First-principles data

Calculations on La3 Pt4 Sb4 (Immm, No. 71) with r²SCAN yield a formation energy of -1.11 eV/atom. Calculations on Ni12 P7 Pr2 (P-6, No. 174) with r²SCAN yield a formation energy of -0.76 eV/atom. Calculations on In1 Nb1 Rh1 (Immm, No. 71) with r²SCAN yield a formation energy of -0.35 eV/atom. Calculations on Co1 Gd1 O4 Sr1 (I4mm, No. 107) with r²SCAN+U yield a formation energy of -2.70 eV/atom. Calculations on La3 Mg2 O9 Sb1 (P21/c, No. 14) with r²SCAN yield a formation energy of -3.11 eV/atom. Calculations on Hf2 In3 Ti3 (Immm, No. 71) with r²SCAN yield a formation energy of -0.23 eV/atom. With r²SCAN, we obtain for Tc2 Ti1 V1 (Fm-3m, No. 225) a formation energy of -0.50 eV/atom. Calculations on Br6 Fr2 In1 K1 (Fm-3m, No. 225) with r²SCAN+rVV10 yield a formation energy of -1.64 eV/atom.